First-principles data

## a regular Si-Si bond with added F near the interface of SiO2 on Si0.75Ge0.25(001) strained to Si, 1.6 Å into the Si0.75Ge0.25 from interface 1
HISS results
remark: one site in one model; a metastable level in HSE06; its depth differs with its charge; the same calculation in HSE06 missed its lab check
E(+1/0) − EV, with EV of Si₀.₇₅Ge₀.₂₅: 1.17 eV
E(0/-1) − EV, with EV of Si₀.₇₅Ge₀.₂₅: 0.54 eV